Q: What does HSEsol give for a nanosheet of CrTiCl6 (remark: doubtful: the cell and its end members may not have kept one structure)?
A: The energy of mixing from CrCl3 and TiCl3 as such sheets is 2.580 meV/atom.